Computed values

Task: estimate the r2SCAN ΔSCF on r2SCAN+rVV10 geometries result for a surface Mo atom (bonded to 10 Mo, and to Cl of the adsorbate; level with the adsorbate-free surface's top heavy atom; one of 7 alike) beside the adsorbed product of the step TiCl3* → TiCl2* + Cl* (earlier: TiCl4 dissociates at its bond to Cl) on clean Mo(110) (surface coverage 0.89 nm⁻²) (remark: its lab check passed, but had no case like this; the product may have lower forms).
Answer: core-level Mo 3d5/2 binding energy (from the Fermi level, calibrated to one measured line) 227.71 eV, core-level Mo 3d5/2 binding-energy shift (relative to the substrate's own line) -0.19 eV, initial-state part of the Mo 3d5/2 shift (relative to the substrate's own line) -0.03 eV and final-state (screening) part of the Mo 3d5/2 shift (relative to the substrate's own line) -0.16 eV